wurtzite BeO (space group P63mc), Mg on Be's site, charge -2, no free-carrier scattering, averaged over directions; HSE06 (partly with r2SCAN force constants) + T-matrix and Boltzmann transport (remark: the same calculation in r2SCAN missed its lab check on dopants that give free carriers; the defect's scattering is probably a little low); lattice thermal conductivity at 300 K (1e17 defects/cm³) 381 W/(m K); lattice thermal conductivity at 300 K (1e18 defects/cm³) 365 W/(m K); lattice thermal conductivity at 300 K (1e19 defects/cm³) 272 W/(m K); lattice thermal conductivity at 300 K (1e20 defects/cm³) 92.6 W/(m K); lattice thermal conductivity at 300 K (1e21 defects/cm³) 19.9 W/(m K)